DFT results

HSE06 with spin-orbit coupling where it matters, averaged at 300 K, over all directions gives galena (PbS) a HSE06 mean hole effective mass mh* of 0.10 m₀. As measured, it has a hole mass of 0.1 m_e (approximate).

HSE06 with spin-orbit coupling where it matters, averaged at 300 K, over all directions predicts that CdZnBe2Te4 (space group Pmn2_1, No. 31) has a HSE06 mean hole effective mass mh* of 0.40 m₀.

HSE06 with spin-orbit coupling where it matters, averaged at 300 K, over all directions predicts that CuAl3P2Se2 (space group P-4m2, No. 115) has a HSE06 mean hole effective mass mh* of 1.15 m₀.

HSE06 with spin-orbit coupling where it matters, averaged at 300 K, over all directions predicts that Ga7AlSb8 (space group F-43m) has a HSE06 mean hole effective mass mh* of 0.29 m₀.

HSE06 with spin-orbit coupling where it matters, averaged at 300 K, over all directions gives CuAlSi2P4 (space group I-4, No. 82) a HSE06 mean hole effective mass mh* of 0.54 m₀.

HSE06 with spin-orbit coupling where it matters, averaged at 300 K, over all directions predicts that BaIn2Te4 (space group Cccm, No. 66) (carriers: holes) has a HSE06 mean hole effective mass mh* of 0.44 m₀.

HSE06 with spin-orbit coupling where it matters, averaged at 300 K, over all directions predicts that In2Se2S (space group I4_1md, No. 109) has a HSE06 mean hole effective mass mh* of 0.79 m₀.

HSE06 with spin-orbit coupling where it matters, averaged at 300 K, over all directions predicts that Hf2N2Te (space group P42/nmc) (carriers: holes) has a HSE06 mean hole effective mass mh* of 0.50 m₀.

HSE06 with spin-orbit coupling where it matters, averaged at 300 K, over all directions gives BaPbS2 (space group C2/c, No. 15) a HSE06 mean hole effective mass mh* of 0.54 m₀.

HSE06 with spin-orbit coupling where it matters, averaged at 300 K, over all directions gives Ga3AsS3 (space group Pc, No. 7) (carriers: holes) a HSE06 mean hole effective mass mh* of 0.95 m₀.

HSE06 with spin-orbit coupling where it matters, averaged at 300 K, over all directions predicts that BaAg2GeS4 (space group I-42m, No. 121) has a HSE06 mean hole effective mass mh* of 0.56 m₀.

HSE06 with spin-orbit coupling where it matters, averaged at 300 K, over all directions gives Ca2BiI (space group R-3m, No. 166) a HSE06 mean hole effective mass mh* of 0.38 m₀.

HSE06 with spin-orbit coupling where it matters, averaged at 300 K, over all directions predicts that CdAl2Te4 (space group Pmn2_1, No. 31) (carriers: holes) has a HSE06 mean hole effective mass mh* of 0.47 m₀.

HSE06 with spin-orbit coupling where it matters, averaged at 300 K, over all directions gives CaSiAs2 (space group I-42d) a HSE06 mean hole effective mass mh* of 0.32 m₀.

HSE06 with spin-orbit coupling where it matters, averaged at 300 K, over all directions predicts that MgZn2BeTe4 (space group I-4, No. 82) has a HSE06 mean hole effective mass mh* of 0.57 m₀.

HSE06 with spin-orbit coupling where it matters, averaged at 300 K, over all directions predicts that Mg6SbPN2 (space group Fm-3m) has a HSE06 mean hole effective mass mh* of 0.49 m₀.